DFT results

| Crystal | Space group | Theory | Remark | Formation energy [eV per atom] |
|---|---|---|---|---|
| InPbBi | Pnma, No. 62 | MACE-MPA-0 (machine-learned potential) | - | 0.0 |
| BaRhAsO₆ | P3̄1c, No. 163 | MS0 | doubtful: it includes the strain energy of another functional's geometry | -1.7 |